formula  symmetry  system  method  remark  result
a-In–Ga–Zn–O with cation ratio In:Ga:Zn = 1:1:2  -  Zn atom (bonded to 4 O; 2.99 Å from the defect) at interstitial H (charge -1; as a hydroxyl; nearest metals Zn at 2.2 Å, In at 2.4 Å, Zn at 2.4 Å, Zn at 2.7 Å and Zn at 3.0 Å)  r2SCAN  not checked against measurements; a learned potential made the glass; it may ionize in a larger cell; metals trap two of the electrons, and in HSE06 such forms are almost never as stable as charge +1; without the cell's charged background, about 0.2 eV higher per unit of positive charge; with the core hole its sign may differ  initial-state Zn 1s binding-energy shift (relative to its element's mean in the defect-free film) 0.30 eV; initial-state Zn 1s binding-energy shift (relative to the same atom without the defect) 0.10 eV
zirconium disilicide (ZrSi2)  Cmcm  Y substitutional on Si, most stable of the symmetry-inequivalent sites, chemical-potential limits from the pure elements or the onset of spontaneous vacancies, other compounds neglected  PBEsol on r²SCAN geometries  not checked against measurements  solution energy (Zr-rich, Y from bulk Y) 0.91 eV; solution energy (Si-rich, Y from bulk Y) 2.05 eV
CHCHCHCHCHCO adsorbed on the Rh (100) facet  -  -  optB88-vdW//rev-vdW-DF2  the same calculation in rev-vdW-DF2 missed its lab check  formation energy (against CH4(g), H2O(g) and H2(g)) 4.85 eV
tantalum disilicide (TaSi2)  P6_222  interstitial P (P_i) diffusion, kick-out path with P replacing lattice Si, slowest axis, lying in the (001) plane  r²SCAN+rVV10 + harmonic transition-state theory on rescaled r²SCAN geometries and vibrations  not checked against measurements; one saddle of the network is mostly a move of host atoms, with an assumed prefactor; most of the impurity would be trapped at vacancies, so a measured diffusivity would be lower  log10 of the diffusivity in m²/s (100 °C) -18.6; log10 of the diffusivity in m²/s (400 °C) -13.0; log10 of the diffusivity in m²/s (800 °C) -10.4; activation energy of diffusion (Arrhenius slope at 400 °C) 0.92 eV; log10 of the diffusion prefactor D0 in m²/s (400 °C) -6.1
amorphous In-Ga-Zn oxide (In:Ga:Zn = 2:1:2)  -  O atom (bonded to 1 In, 1 Ga and 1 Zn; 2.65 Å from the defect) at an O vacancy holding one H (charge -1; as H on metal; the missing O was bonded to 1 In, 1 Ga and 1 Zn; nearest metals Ga at 1.8 Å, Zn at 1.9 Å, Zn at 2.5 Å, In at 2.7 Å and Ga at 3.6 Å)  HSE06 on r²SCAN geometries  such values missed their lab check; a learned potential made the glass; it may ionize in a larger cell; metals trap two of the electrons, and in HSE06 such forms are almost never as stable as charge +1  quadrupole coupling C_Q of ¹⁷O 5.61 MHz
SiH3Cl* → SiH3* + Cl* step on CsCl-type RuSi(110) with Ru/Si termination and a tmm precoverage of 2.1 nm⁻²  -  0.97 nm² cell, tmm: trimethylenemethane  harmonic transition-state theory on optB88-vdW//rev-vdW-DF2  the same calculation in rev-vdW-DF2 missed its lab check on clean surfaces' barriers; the barrier may be too high, as the path starts above the reactants' lowest state; the path may rise further; only an estimate, as no saddle converged  log10 of the backward rate constant in s⁻¹ (300 °C, per site at unit coverages) 6.4; log10 of the reaction probability per collision from the gas (300 °C, if the layer doesn't block it) 0.0
WC  P-6m2  WC-type structure, in shear on (10-10) along [0001], other stresses relaxed  RPBE  not checked against measurements  engineering shear strain at the peak stress 14.9 %
wurtzite ZnO with Sc on 8.33% of the cation sites and compensating vacancies on 4.17% of the cation sites  -  stress-free, one quasi-random Zn42Sc4O48 cell  LDA  -  lattice constant a 3.226 Å; lattice constant c 5.077 Å
amorphous HfO2 with 6.7 OH/nm²  -  reaction O-Hf(C5H5)(NMe2)2* + H2O → O-Hf(C5H5)(NMe2)(OH)* + HNMe2 (co-reactant's ligand exchange; following O-H* + HfCp(NMe2)3 → O-Hf(C5H5)(NMe2)2* + HNMe2; the grafted Hf is bonded to one O and one OH of the surface), 1.19 nm² slab cell  ωB97M-V//r²SCAN+rVV10  r2SCAN+rVV10 missed its lab check on barriers; a higher saddle may lie on the way; one patch of a glass that a learned potential made; the barrier may be largely the molecule's release from another site  activation barrier (from the adsorbed state) 0.81 eV; transition-state energy (relative to the separated reactants) -0.09 eV; reverse barrier (from the adsorbed products) 1.57 eV
IGZO (InGaZnO4)  -  recoiling O atom, layered, Ga/Zn-ordered structure, axes b < a < c, bonded to 3 In and 1 Zn, 182-atom cell at 0 K, kicked about 3° off [001], 60° from pointing at a bonded neighbour, on a line that passes 1.7 Å from the Zn atom 4.1 Å ahead, one trajectory after a recoil of 14.3 eV  RPBE on r²SCAN geometries  not checked against measurements; may be off, as a trajectory didn't conserve energy well  potential energy over the perfect crystal's (at the trajectory's highest frame) 10.86 eV
ruthenium on the nitrogen site in freestanding monolayer h-BN  -  -  HSE06  depends on the cell's size; a hybrid suits the metal reservoir poorly; not checked against measurements  formation energy when neutral (from hcp Ru and N2 gas) 7.70 eV
zinc-blende ZnS(110) with as many H2S as top-layer Zn, one in three dissociated to SH and H  -  C atom (in C2H6Al; bonded to 3 H and Al; one of 2 alike) of the adsorbed product of the step S-H* + AlMe3 → S-AlMe2* + CH4, adsorption density 0.82 nm⁻²  r²SCAN ΔSCF on r²SCAN+rVV10 geometries  not checked against measurements; the surface is metastable, as it has a lower form; the product may have lower forms  core-level C 1s binding-energy shift (relative to C bonded to 3 H and Al in gaseous AlMe3) -1.38 eV; initial-state part of the C 1s shift (relative to C bonded to 3 H and Al in gaseous AlMe3) -0.17 eV; final-state (screening) part of the C 1s shift (relative to C bonded to 3 H and Al in gaseous AlMe3) -1.21 eV
surface reaction AlH(CH3)2(ads) → Al(CH3)2(ads) + H(ads) on Al/Ir-terminated IrAl(110) initially covered with CH3 at 7.8 per nm²  -  simulation cell of 1.02 nm² in the surface plane  rev-vdW-DF2  this method puts whole depositions too far uphill; an adsorbed state may be short-lived  reaction energy (each species adsorbed separately) -0.50 eV
4H-SiC  P63mc  Mg on Si's site next to Ti on Si's site, 4H polytype, charge -1, spin 1/2, on the quasi-cubic site of Si and the quasi-cubic site of Si, about C1 symmetry, nucleus: C with 3 Si at 1.81 to 1.82 Å and 1 Mg at 2.07 Å, 3.47 Å from the atom with the most spin  PBEsol on HSE06 geometries  -  isotropic ¹³C hyperfine coupling a 3.35 MHz; axial ¹³C hyperfine coupling b (A∥ = a + 2b) 5.62 MHz; net spin on the atom (in its Voronoi cell) 0.056 electrons
amorphous oxide of In and Zn in the atomic ratio 1:5  -  O atom (bonded to 4 Zn at 1.92 to 2.16 Å), undefected host, quenched structure no. 3  r2SCAN  such values missed their lab check; a learned potential made the glass  quadrupole coupling C_Q of ¹⁷O 2.78 MHz; field-gradient asymmetry η 0.29
second intermediate in the aqueous cleavage of the Si-O bond of SiF3-OAl(OH)2(H2O) (a cluster model of a silicate of Al) by H3PO4  -  3 further explicit waters, etchant at 1 mol/L, associative path; at this point: adduct  ωB97M-V/SMD//B3LYP-D4  -  Si-O Wiberg bond order (bond to the leaving group) 0.51; intrinsic atomic orbital charge on the central Si 2.03 e; intrinsic atomic orbital charge on the leaving O -0.85 e
clean cubic TaN(100) in a distorted geometry  -  surface N atom (bonded to 5 Ta, and to In of the adsorbate; 0.6 Å below the adsorbate-free surface's top heavy atom) beside intact adsorbed InMe3, adsorption density 0.65 nm⁻²  r²SCAN on r²SCAN+rVV10 geometries  the thin slab distorts; the surface is metastable, as it has a lower form; at best metastable, as a reacted form is lower  Bader charge of N (ground state) -1.77 e; Bader charge of N (with the core hole, counting its charge) -1.47 e
α-cristobalite SiO2(101) with single silanols (one OH per surface Si) at 4.9 per nm²  -  reaction O-SiH2(NHtBu)* + O3 → O-SiH(NHtBu)(OOOH)* (oxidant's insertion; following O-H* + SiH2(NHtBu)2 → O-SiH2(NHtBu)* + tBuNH2; the grafted Si is bonded to one O of the surface), 1.63 nm² slab cell  r²SCAN+rVV10  not checked against measurements  adsorption energy before reaction (negative if bound) -0.33 eV; reaction energy (from the separated reactants to the product) -3.78 eV; reaction energy (from the separated reactants to the product, at the best site found) -3.99 eV
Pt2Al3  P-3m1  -  PBEsol + non-self-consistent spin-orbit coupling on rescaled r²SCAN geometries  not checked against measurements  bulk ballistic conductance per area at 300 K (along [10-10]) 0.474 ×10¹⁵ S/m²
gaseous InMe(NiPr2)  -  name: (diisopropylamido)(methyl)indium  binary-encounter-Bethe (BEB) theory on Hartree-Fock orbitals with an ωB97M-V threshold  this method missed its lab check  peak total electron-impact ionization cross section 25.3 Å²
Pt(111), with a quarter layer of O in fcc hollows (2×2)  -  C atom (in C2H3O; bonded to O and C, and to O of the surface) of reacted acetic acid (split into C2H3O (on O and Pt) and OH (on Pt)), coverage 0.94 per nm²  r²SCAN on r²SCAN+rVV10 geometries  other products may be lower  Bader charge of C (ground state) 1.62 e; Bader charge of C (with the core hole, counting its charge) 0.45 e; adsorbate's gain of Bader electrons with the core hole (which overstates the charge transfer) 1.28
initially bare Si(100), with buckled dimers (p(2×2)), then modified (added HBr: 5.1 per nm²)  -  recoil ejection of SiHBr from the surface, kick along the outward normal to the group SiHBr as a whole, which has 2 Si-Si bonds to the surface and whose Si lies 2.12 Å below the highest atom, 1.18 nm² cell at 0 K, one trajectory after a recoil of 10.37 eV  r²SCAN molecular dynamics  -  magnetic moment within the SiHBr's atomic spheres (at 121.1 fs) 0.09 μB; magnetic moment within the SiHBr's atomic spheres (at 147.5 fs) 0.00 μB
one additional S atom incorporated in an amorphous Ti42Si8N50 matrix  -  in one cell, at the highest saddle of the easiest endless path, with nearby atoms Ti 2.36, Ti 2.54, N 2.55, Ti 2.56, N 2.64, Ti 2.67, Ti 2.74, Ti 2.98 Å away  r2SCAN  a learned potential made the glass  Bader charge of S -1.05 e; rough partial volume of S 8.6 Å³; largest displacement of a host atom (one of N) 1.26 Å
orthorhombic Hf0.5Zr0.5O2(100) on amorphous SiO2  -  Zr atom (bonded to 6 O at 1.98 to 2.41 Å; 7.3 Å from the defect's centre; 1.5 Å into the orthorhombic Hf0.5Zr0.5O2 from the interface) at an O vacancy with added H (charge +3; 1.4 Å into the amorphous SiO2 from the interface) in a stack  HSE06 ΔSCF  atoms' shifts narrowly missed their lab check; one small model of the interface; the alloy is an ordered stand-in; includes a wider rearrangement of the stack; atoms move off their sites; the passivant doesn't stay bonded at the defect  core-level Zr 3d binding-energy shift (relative to the same atom without the defect) 0.63 eV